Simulation summary

1. Cs2NpBr4F2 (C2/m, monoclinic): r2SCAN+rVV10 effective density of states in the valence band at room temperature 5e+20 per cm³, E(VB) − E(VB−1) in the spin channel of the valence-band maximum 0.00 eV, energy offset to the valence-band maximum of the other spin channel 0.72 eV
2. Mg3Pd3Ga2 (Cmcm, orthorhombic): r2SCAN λ at the reflectance dip 440 nm, reflectance R(λ_dip) 47 %
3. Sc3Rh3Ge2Si (P-62m, hexagonal): r2SCAN ratio of absorption cross-section to particle volume for a small sphere suspended in water at wavelengths of 400 to 700 nm 15 μm²/μm³, ratio of absorption cross-section to particle volume for a small sphere suspended in water at wavelengths of 700 to 1350 nm 4.9 μm²/μm³
4. RbGd(SO4)2·H2O (P2_1/c, monoclinic): r2SCAN valence band edge splitting ΔEv between spin channels 0.01 eV, opposite-spin conduction band edge above the CBM 1.46 eV
5. La6ZnGe (I4/mmm): r2SCAN Drude plasma frequency 2.46 eV, RMS Fermi velocity 2.96 ×10⁵ m/s, λ × ρ0 26.0 ×10⁻¹⁶ Ω m², ħω_p,min 2.00 eV, maximum plasma frequency 2.66 eV, resistivity scaling figure of merit ρλ for the best axis 22.2 ×10⁻¹⁶ Ω m²
6. CaY3Au4 (R-3m): r2SCAN ħω_p (intraband, unscreened) 5.00 eV, lowest unscreened intraband plasma energy over electric-field directions 4.68 eV, lowest bulk plasmon energy 11.14 eV, quasi-static Q_LSPR (−ε1/ε2) at 633 nm 0.95, solar absorptivity of the opaque material 35 %, T_vis of a 10 nm film 57 %
7. C6H6BrCuNO4 (P2_1/c, monoclinic): r2SCAN+rVV10 net spin moment 0.05 Bohr magnetons per atom
8. Bi6ZrO12 (R-3, rhombohedral): HSE06 computed band gap in one spin channel 4.13 eV
9. C17H14ClIO2S (P-1, triclinic): r2SCAN+rVV10 shortest C–H bond length 1.08 Å, shortest C–O bond length 1.37 Å, minimum C–C interatomic distance 1.38 Å, shortest O–S bond length 1.50 Å, shortest C–Cl bond length 1.73 Å, shortest C–I bond length 2.10 Å
10. CeBiOSe2 (P4/nmm, tetragonal): r2SCAN ΔHf -1.89 eV per atom
11. Sc2Ni12Ge7 (P-6, hexagonal): r2SCAN mean atomic volume 13.0 Å^3/atom
12. BiInMoO6 (P-31c): r2SCAN shortest Mo–O bond length 1.93 Å, shortest In–O bond length 2.15 Å, shortest Bi–O bond length 2.38 Å
13. C12H10Cl2CsN2O4 (P-1, triclinic): r2SCAN+rVV10 Cs 5p orbital occupancy per atom 6.0, occupied Cs 5p band center relative to the valence band maximum -6.82 eV, C 2p orbital occupancy per atom 2.5, occupied C 2p band center relative to the valence band maximum -5.64 eV, O 2p orbital occupancy per atom 4.7, occupied O 2p band center relative to the valence band maximum -3.96 eV
14. Li3Fe2(PO4)3 (P21/c): r2SCAN+U hull distance 0.0 meV/atom, density 3.06 g/cc
15. Y3Bi2As (P-3m1, trigonal): r2SCAN+rVV10 elastic modulus c11 117 GPa, elastic modulus c12 34.4 GPa, elastic modulus c13 48.7 GPa, elastic modulus c33 108 GPa, elastic modulus c44 57.6 GPa, elastic modulus c14 18.4 GPa
16. Ta2VRh (P4/mmm, tetragonal): r2SCAN real relative permittivity (n² − k²) at 633 nm -3.6, imaginary permittivity ε″ at 633 nm 30